Computed values

Crystal	System	Functional	Remark	Result
hydroxylated (001) face of anatase-phase TiO$_{2}$ bearing 4.7 terminal OH groups per square nanometer	surface Ti atom (bonded to 5 O, and to O of the adsorbate; 1.6 Å below the adsorbate-free surface's top heavy atom) beside intact adsorbed MeCHO, coverage = 0.78/nm2	r2SCAN ΔSCF on r2SCAN+rVV10 geometries	the real surface's full reconstruction is left out; at best metastable, as a reacted form is lower; less sure for a transition metal in a compound	Ti 2p3/2 relative binding energy (substrate line set to zero) -0.05 eV; initial-state Ti 2p3/2 chemical shift referenced to the substrate signal -0.20 eV; core-hole screening contribution to the Ti 2p3/2 BE shift relative to the substrate signal 0.15 eV
bare, unpassivated (100) TiN	surface Ti atom (bonded to 5 N, and to O of the adsorbate; 0.1 Å above the adsorbate-free surface's top heavy atom) beside intact adsorbed SOCl2, coverage = 0.86/nm2	RPBE ΔSCF on r2SCAN+rVV10 geometries	its lab check passed, but had no case like this; partly dissociated, with a bond stretched by over 18%; at best metastable, as a reacted form is lower	Ti 2p3/2 relative binding energy (substrate line set to zero) 0.39 eV